Within PBE, a neutral Nb vacancy in Ta3Nb2C5 in C2/m (30-atom cell) is found to have a DOS within ~0.4 eV of E_F of 0.270 states/eV per atom.